MACE-MPA-0 (machine-learned potential) run on strontium zirconium tin oxide Sr₂ZrSnO₆ (Pmm2) finished: ΔH_f = -2.85 eV atom⁻¹
DFT (r2SCAN) run on magnesium hafnium tin oxide Mg₄HfSnO₈ (P2/m) finished: ΔH_f = -2.92 eV atom⁻¹
DFT (PBEsol) run on Hf₂GeSiO₈ (I-4m2) finished: ΔH_f = -2.91 eV atom⁻¹
DFT (PBE) run on hafnium molybdenum nitride Hf₄MoN₅ (R-3m) (remark: doubtful: it includes the strain energy of another functional's geometry) finished: ΔH_f = -1.38 eV atom⁻¹
DFT (PBE) run on NiS (nickel(II) sulfide) (Cmc2₁) (remark: doubtful: it includes the strain energy of another functional's geometry) finished: ΔH_f = -0.37 eV atom⁻¹ [lab value: NiS (millerite, R3m): formation enthalpy -82 kJ/mol (298.15 K)]
SevenNet-0 (machine-learned potential) run on magnesium thallium indium iodide Mg₂TlInI₈ (Cmmm) finished: ΔH_f = -0.88 eV atom⁻¹
DFT (PBEsol) run on Cu₂NI (C2) finished: ΔH_f = 0.28 eV atom⁻¹
vdW-DF-cx run on GeSb2Se2Te2 (R-3m) (remark: doubtful: it includes the strain energy of another functional's geometry) finished: ΔH_f = -0.04 eV atom⁻¹
DFT (PBEsol) run on Cr3Si-type V₃Au finished: ΔH_f = -0.09 eV atom⁻¹
SevenNet-l3i5 (machine-learned potential) run on CsScF4 (I-4m2) finished: ΔH_f = -3.51 eV atom⁻¹
rev-vdW-DF2 run on SnMgSTe (Pmn21) finished: ΔH_f = -0.82 eV atom⁻¹
DFT (r2SCAN) run on lead strontium titanium oxide Pb₂SrTi₃O₉ (Amm2) finished: ΔH_f = -2.88 eV atom⁻¹
revPBE run on HfO₂ (hafnia) (P3₁21) finished: ΔH_f = -3.24 eV atom⁻¹ [lab value: HfO2 (phase not stated): formation enthalpy -1113.7 kJ/mol]
DFT (LDA) run on molybdenum vanadium telluride MoVTe₄ (P-6m2) (remark: doubtful: it includes the strain energy of another functional's geometry) finished: ΔH_f = -0.29 eV atom⁻¹
DFT (PBEsol) run on La₃Si₂F (P-4m2) finished: ΔH_f = -1.15 eV atom⁻¹
DFT (r2SCAN) run on GeAsSe, 2D form finished: ΔH_f = -0.19 eV atom⁻¹
DFT (PBE) run on cubic PZO (Pm-3m) finished: ΔH_f = -2.44 eV atom⁻¹
MACE-MPA-0 (machine-learned potential) run on barium calcium tantalum oxide BaCaTa₂O₆ (I-42m) finished: ΔH_f = -2.95 eV atom⁻¹
DFT (PBEsol) run on MoGeC₂ (P3m1) finished: ΔH_f = 0.52 eV atom⁻¹
MACE-MPA-0 (machine-learned potential) run on gold mercury tin selenide Au₂HgSnSe₄ (I-42m) finished: ΔH_f = -0.15 eV atom⁻¹
DFT (PBEsol) run on MoSi₂C₃ (P6₃mc) finished: ΔH_f = 0.10 eV atom⁻¹
DFT (r2SCAN) run on Pb3CdSn2S6 (Cmmm) finished: ΔH_f = -0.57 eV atom⁻¹
PET-MAD-S 1.6 (machine-learned potential) run on indium gallium aluminum arsenide InGa₅Al₂As₈ (Cm) finished: ΔH_f = -0.46 eV atom⁻¹
PET-OMat-S (machine-learned potential) run on tantalum tungsten molybdenum carbide Ta₂WMoC₄ (Amm2) finished: ΔH_f = -0.25 eV atom⁻¹
vdW-DF2 run on WSeTe (P-6m2) finished: ΔH_f = -0.08 eV atom⁻¹
PET-OMat-S (machine-learned potential) run on Mg5Hg3S4Se4 (R3m) finished: ΔH_f = -0.88 eV atom⁻¹
DFT (PBEsol) run on W₃TeO₁₂ (Pmmm) (remark: doubtful: it includes the strain energy of another functional's geometry) finished: ΔH_f = -1.82 eV atom⁻¹
DFT (PBEsol) run on scandium indium oxide ScIn₃O₆ (Cm) finished: ΔH_f = -2.08 eV atom⁻¹
PBE+D3(BJ) run on telluronevskite (Bi₃TeSe₂) finished: ΔH_f = -0.27 eV atom⁻¹
r2SCAN+SOC run on titanium aluminum silicide Ti₃AlSi (Pm-3m) (remark: doubtful: it includes the strain energy of another functional's geometry) finished: ΔH_f = 0.12 eV atom⁻¹
PET-OMat-S (machine-learned potential) run on tellurobismuthite (bismuth telluride) finished: ΔH_f = 0.06 eV atom⁻¹ [lab value: formation enthalpy -77.4 kJ/mol (298 K)]
DFT (PBE) run on AlPO₄ (aluminium phosphate) (I-4) finished: ΔH_f = -2.63 eV atom⁻¹ [lab value: AlPO4 (phase not stated): formation enthalpy -1733.8 kJ/mol (single crystal, 298 K)]